hexagonal MoN (space group P6_3/mmc), substitutional K on the Mo site (K_Mo) (site 1 of 2), substitution level 1/16; r2SCAN; density of states within about 0.4 eV of the Fermi energy 0.368 states/eV per atom
tetragonal ordered CdSn0.5Si0.5As2 (space group I-4); HSE06; calculated Eg^dir 0.934 eV